Simulation summary

## Cu7P (space group Fm-3m)
GFN1-xTB (tight binding) results
volume per atom: 14 A^3/atom

## Sr-Zn compound SrZn (space group R-3m, No. 166)
DFT-r2SCAN results
volume per atom: 34 A^3/atom